DFT results

SiZr2TiO8 in C2/m by r²SCAN => directionally averaged hole effective mass (harmonic mean) 1.988 mₑ
AlInO3 in P6_3/mmc, at 4.5 GPa by GGA-PBEsol => directionally averaged hole effective mass (harmonic mean) 1.445 mₑ
Sc2AlPAs2 in P-6m2 by GGA-PBEsol (remark: doubtful: the gap is so narrow that the bands may be inverted) => directionally averaged hole effective mass (harmonic mean) 0.456 mₑ
ordered InP0.8As0.2 in Cm by SCAN => directionally averaged hole effective mass (harmonic mean) 0.130 mₑ
Al2YLaO6 in P4/mmm, at 2.5 GPa by GGA-PBE (remark: doubtful) => directionally averaged hole effective mass (harmonic mean) 0.868 mₑ
ZnSn5O6 in Pmm2, +2% uniaxial strain along [010], other dimensions held by GLLB-SC => directionally averaged hole effective mass (harmonic mean) 0.905 mₑ
Zn7S6Se in Imm2 by LAK => directionally averaged hole effective mass (harmonic mean) 0.506 mₑ
ordered W0.5Mo0.5S2 in P-6m2, -3% biaxial strain in the (0001) plane by optB88-vdW => directionally averaged hole effective mass (harmonic mean) 0.831 mₑ
TaAlO4 in Pbcn by GGA-PBE => directionally averaged hole effective mass (harmonic mean) 1.533 mₑ
Al4Sb3As in P-43m by AM05 => directionally averaged hole effective mass (harmonic mean) 0.160 mₑ
thortveitite-type In2Si2O7 by GGA-PBE (remark: doubtful) => directionally averaged hole effective mass (harmonic mean) 2.119 mₑ
Ga3AsP2O12 in C2, +1.6% biaxial strain in the (001) plane by GGA-PBEsol (remark: doubtful) => directionally averaged hole effective mass (harmonic mean) 3.887 mₑ